Calculated properties

PET-OMat-S (machine-learned potential) run on Ba3Cd2Sb4 (C2/m), +2% uniaxial deformation along [010] finished: strain-induced change in total energy = 1.511 meV/atom, uniaxial stress (tension positive) = 0.693 GPa
DFT (PBEsol) run on Cd3Se3O10 (P21), ε_biax = -3% in the (010) plane finished: strain-induced change in total energy = 8.099 meV/atom, mean in-plane normal stress in the tension-positive convention = -2.907 GPa
DFT (PBEsol) run on SnSi6Ge7 (C2), ε_biax = -1% in the (100) plane finished: strain-induced change in total energy = 2.098 meV/atom, mean in-plane normal stress in the tension-positive convention = -1.538 GPa
DFT (PBEsol) run on ZrO2 (P42/nmc), ε_biax = -0.75% in the (110) plane finished: strain-induced change in total energy = 1.764 meV/atom, mean in-plane normal stress in the tension-positive convention = -3.253 GPa
DFT-LDA run on Ti4S4Te3Se, nanosheet, under an in-plane biaxial strain of +2.4% finished: strain-induced change in total energy = 6.295 meV/atom, average in-plane stress (tensile positive) = 1.273 N/m
DFT (PBE) run on Pb2SeS (P4/mmm), +2.4% uniaxial strain along [001] finished: strain-induced change in total energy = 5.269 meV/atom, uniaxial stress (tension positive) = 2.377 GPa
rigid-ion Morse (force field) run on CoTiO3 (R-3), -1.5% biaxial strain in the (10-10) plane finished: strain-induced change in total energy = 4.478 meV/atom, mean in-plane normal stress in the tension-positive convention = -4.638 GPa
MACE-MPA-0+D3(BJ) (machine-learned potential) run on monoclinic NiP2, ε_biax = +1.6% in the (100) plane finished: strain-induced change in total energy = 9.404 meV/atom, mean in-plane normal stress in the tension-positive convention = 6.442 GPa
PET-OMat-S (machine-learned potential) run on CrFeB4 (P-6m2), +2% uniaxial deformation along [1-100] finished: strain-induced change in total energy = 3.478 meV/atom, uniaxial stress (tension positive) = 7.226 GPa
SevenNet-0 (machine-learned potential) run on InAlP2 (P-4m2), +1% [001] uniaxial strain, lateral dimensions fixed finished: strain-induced change in total energy = 0.744 meV/atom, uniaxial stress (tension positive) = 1.004 GPa
PET-OMAD-S (machine-learned potential) run on FeSi-type CrSi, ε_biax = +2% in the (001) plane finished: strain-induced change in total energy = 9.656 meV/atom, mean in-plane normal stress in the tension-positive convention = 6.417 GPa
PET-OMAD-S (machine-learned potential) run on K2Sr3La2O7 (Immm), +2.4% uniaxial deformation along [100] finished: strain-induced change in total energy = 1.886 meV/atom, uniaxial stress (tension positive) = 1.255 GPa
MACE-MPA-0 (machine-learned potential) run on MoReS4, nanosheet, uniaxial strain εxx = -0.5%, x ∥ shortest lattice vector finished: strain-induced change in total energy = 0.239 meV/atom, uniaxial membrane stress (negative in compression) = -0.511 N/m
MACE-MPA-0+D3(BJ) (machine-learned potential) run on MoWSe4 (P-3m1), -1.2% uniaxial deformation along [11-20] finished: strain-induced change in total energy = 1.721 meV/atom, uniaxial stress (tension positive) = -2.286 GPa
Tersoff (force field) run on GeSi3 (Pm), ε_biax = -4.5% in the (001) plane finished: strain-induced change in total energy = 57.18 meV/atom, mean in-plane normal stress in the tension-positive convention = -10.28 GPa
DFT (PBEsol) run on InGaPAs (Cm), +0.75% uniaxial deformation along [010] finished: strain-induced change in total energy = 0.372 meV/atom, uniaxial stress (tension positive) = 0.712 GPa
PET-MAD-S 1.6+D3(BJ) (machine-learned potential) run on Ba3Si4 (P42/mnm), +1.5% biaxial strain in the (110) plane, other dimensions held finished: strain-induced change in total energy = 3.898 meV/atom, mean in-plane normal stress in the tension-positive convention = 1.347 GPa
DFT (PBEsol) run on alpha-Li3N, ε_biax = +0.5% in the (0001) plane finished: strain-induced change in total energy = 0.084 meV/atom, mean in-plane normal stress in the tension-positive convention = 0.781 GPa
DFT-LDA run on BiTeCl (P63mc), +2% biaxial strain in the (0001) plane finished: strain-induced change in total energy = 3.496 meV/atom, mean in-plane normal stress in the tension-positive convention = 0.971 GPa
DFT (PBEsol) run on ScIn2GaO6 (R3), ε_biax = -0.75% in the (0001) plane finished: strain-induced change in total energy = 1.562 meV/atom, mean in-plane normal stress in the tension-positive convention = -2.641 GPa
PET-MAD-S 1.6 (machine-learned potential) run on TaS2, nanosheet, under an in-plane biaxial strain of -0.75% finished: strain-induced change in total energy = 1.398 meV/atom, average in-plane stress (tensile positive) = -0.937 N/m
PET-OMAD-S (machine-learned potential) run on AgLiS (Cmcm), ε_biax = -1% in the (010) plane finished: strain-induced change in total energy = 0.470 meV/atom, mean in-plane normal stress in the tension-positive convention = -0.428 GPa
PET-MAD-S 1.6 (machine-learned potential) run on ZnHgBr4, nanosheet, under an in-plane biaxial strain of +2.4% finished: strain-induced change in total energy = 7.021 meV/atom, average in-plane stress (tensile positive) = 1.007 N/m
PET-MAD-S 1.6 (machine-learned potential) run on Ni3PtSi4 (Pm), [100], [010] shear strain component = +4.5% finished: strain-induced change in total energy = 8.357 meV/atom, stress in shear = 4.669 GPa